{"compound": "alpha-iron", "system": "(110) slab, 7.9 Å thick", "method": "DFT (PBEsol)", "surface energy per unit area [J/m^2]": 2.91, "observed": "Fe (α (bcc), Im-3m): mean surface energy 2.2 J/m²"}
{"compound": "Nb2W3Mo2", "space_group": "Fmm2", "system": "Ta substituting for Mo (site 1 of 2), 25% Ta", "method": "DFT (LDA)", "average DOS within approximately ±0.4 eV of the Fermi level [states/eV per atom]": 0.596}
{"compound": "NiCoSi2", "system": "film, in (110) orientation,, ~9 Å slab cut parallel to {110} of the tetragonal parent structure, with Au occupying the outermost Co sites", "method": "DFT (PBEsol)", "average DOS within approximately ±0.2 eV of the Fermi level [states/eV per atom]": 0.280}
{"compound": "MoSeTe", "space_group": "P-3m1", "system": "sheet, 2 layers", "method": "DFT (PBEsol)", "theoretical direct gap Eg,dir [eV]": 1.311}
{"compound": "monoclinic Sn2GeS2Se4", "space_group": "Cm", "method": "PBE+D3(BJ)", "remark": "doubtful: the gap is so narrow that the bands may be inverted", "hole conductivity effective mass (directional harmonic mean) [m₀]": 1.119}
{"compound": "trigonal AlCuNi", "space_group": "P3m1", "method": "MACE-MPA-0 (machine-learned potential)", "lowest zone-centre optic mode frequency (negative when imaginary) [cm-1]": 107.0}
{"compound": "trigonal MoTaN2", "space_group": "P-3m1", "method": "DFT (PBE)", "lowest zone-centre optic mode frequency (negative when imaginary) [cm-1]": 163.3}
{"compound": "HfZrCN", "space_group": "R3m", "system": "neutral C-on-N antisite, 28-atom cell", "method": "DFT (LDA)", "average outward relaxation of the first-neighbor shell around the defect [Å]": -0.005, "maximum host-atom displacement [Å]": 0.011}